First-principles data

r2SCAN+rVV10 run on amorphous Ge–Sb–Te–Se (28 at.% Ge, 5 at.% Sb, 24 at.% Te and 43 at.% Se) (remark: a learned potential made the glass) finished: average Born effective charge of Ge = 2.34 e, average Born effective charge of Sb = 2.61 e, average Born effective charge of Se = -1.47 e, average Born effective charge of Te = -0.60 e